Calculated properties

formula & symmetry & functional & result \\
\hline
Tl2InGaI4 & P2/m & r²SCAN+rVV10 & nearest-neighbour Ga–I distance 3.32 Å; nearest-neighbour In–I distance 3.40 Å; nearest-neighbour Tl–I distance 3.43 Å \\
C16H22N8NiO10 & #2 & r²SCAN+rVV10 & nearest-neighbour Ni–O distance 2.03 Å \\
Gd4CCl6 & Pbam & r²SCAN+rVV10 & nearest-neighbour Gd–C distance 2.47 Å; nearest-neighbour Gd–Cl distance 2.75 Å \\
GaSbTi6 & #200 & r²SCAN & distance between nearest titanium atoms 2.52 Å; nearest-neighbour Ti–Ga distance 2.86 Å; nearest-neighbour Ti–Sb distance 2.89 Å \\
Cu5RhY6 & #65 & r²SCAN & nearest-neighbour Y–Rh distance 2.97 Å; nearest-neighbour Y–Cu distance 2.98 Å \\
Ag2Se3Zr & #1 & r²SCAN & nearest-neighbour Ag–Se distance 2.59 Å; nearest-neighbour Zr–Se distance 2.66 Å \\
LaN4Th3 & #65 & r²SCAN & nearest-neighbour Th–N distance 2.51 Å; nearest-neighbour La–N distance 2.68 Å \\
beta-H4LiNO4S & #33 & r²SCAN & nearest-neighbour N–H distance 1.02 Å; nearest-neighbour S–O distance 1.47 Å; nearest-neighbour Li–O distance 1.90 Å \\
C4Fe5Mn5 & #1 & r²SCAN & nearest-neighbour Fe–C distance 1.98 Å; nearest-neighbour Mn–C distance 2.00 Å \\
Ba2CdUS6 & C2/m & r²SCAN+rVV10 & nearest-neighbour U–S distance 2.53 Å; nearest-neighbour Cd–S distance 2.63 Å; nearest-neighbour Ba–S distance 3.13 Å \\
Br6PuTl2 & #14 & r²SCAN+U & nearest-neighbour Pu–Br distance 2.76 Å; nearest-neighbour Tl–Br distance 3.34 Å \\
Ca2In & Pnma & r²SCAN & nearest-neighbour Ca–In distance 3.22 Å \\